Calculated properties

| Formula | Space group | System | Functional | min. optical phonon freq. at Γ (imag. as negative) [cm-1] |
|---|---|---|---|---|
| rock-salt TlCl | - | -2% isotropic strain within the (110) plane | PET-OMat-S (machine-learned potential) | 60.39 |
| PtNi7 | P-6m2, #187 | - | DFT (LDA) | 112.9 |
| Mg6S5Se | C2/m | - | vdW-DF2 | 119.8 |
| Zn4HgO5 | I4/m | - | SevenNet-0 (machine-learned potential) | -88.60 |
| CuAgSb2O4 | P1 | - | MACE-MPA-0 (machine-learned potential) | 41.15 |
| La6IrO12 | R-3, #148 | - | SevenNet-l3i5+D3(BJ) (machine-learned potential) | 78.68 |
| La2Cu2S5 | P4_2/m, #84 | - | MACE-MPA-0 (machine-learned potential) | 59.20 |
| NiPd7Al8 | Cm, #8 | - | PET-OMat-S (machine-learned potential) | 60.89 |